First-principles data

We ran PBEsol on HSE06 geometries on Sn-site Mg in rutile SnO₂ (charge -1, spin 1/2, about Cs symmetry, nucleus: Sn with 6 O at 1.99 to 2.17 Å, 2.17 Å from the atom with the most spin) (remark: the isotropic part lacks core polarization) and found that its isotropic ¹¹⁹Sn hyperfine coupling constant A_iso is 152 MHz and its anisotropic ¹¹⁹Sn hyperfine coupling constant b (A∥ = a + 2b) is 3.84 MHz.